Computed values

| compound | space group | theory | total magnetic moment per atom [Bohr magnetons per atom] |
|---|---|---|---|
| SC16 GaAs | Pa$\bar{3}$, no. 205 | r2SCAN | 0.00 |
| Sc$_{5}$C$_{3}$As | Cmcm, no. 63 | r2SCAN | 0.00 |